First-principles data

According to LAK on r²SCAN geometries, a Zn atom (bonded to 4 O at 1.89 to 2.09 Å) in a-InGaZnO₄ at a low density of 4.75 g/cm³ (non-defective cell, melt-quench realization 1) (remark: such values missed their lab check; a learned potential made the glass) has a quadrupole coupling C_Q of ⁶⁷Zn of 26.5 MHz.

At the LAK on r²SCAN geometries level, a Zn atom (bonded to 4 O at 1.83 to 2.30 Å) in amorphous In-Ga-Zn oxide (In:Ga:Zn = 1:1:2) (defect-free, quenched sample 6) (remark: such values missed their lab check; a learned potential made the glass) shows a quadrupole coupling C_Q of ⁶⁷Zn of 42.8 MHz.